[r²SCAN] amorphous InGaZnO4 (cooled at 270 K/ps), In atom (bonded to 6 O; to 5 O without the defect; 3.51 Å from the defect) at interstitial H (charge -1; as a hydroxyl; nearest metals Zn at 2.2 Å, Zn at 2.3 Å, In at 2.5 Å, In at 2.6 Å and In at 2.7 Å) (remark: not checked against measurements; a learned potential made the glass; metals trap two of the electrons, and in HSE06 such forms are almost never as stable as charge +1; includes a lasting rearrangement of the glass; without the cell's charged background, about 0.2 eV higher per unit of positive charge; with the core hole its sign may differ): initial-state In 1s binding-energy shift (relative to its element's mean in the defect-free film) = 0.06 eV, initial-state In 1s binding-energy shift (relative to the same atom without the defect) = -0.23 eV